First-principles data

## zinc-blende carborundum, Ga substituting for Si, 3C polytype, charge 0, spin 1/2, about C3v symmetry, nucleus: C with 3 Si at 1.86 Å and 1 Ga at 2.11 Å, with the most spin
PBEsol on HSE06 geometries results
isotropic ¹³C hyperfine coupling a: 12.2 MHz
axial ¹³C hyperfine coupling b (A∥ = a + 2b): 16.7 MHz
net spin on the atom (in its Voronoi cell): 0.174 electrons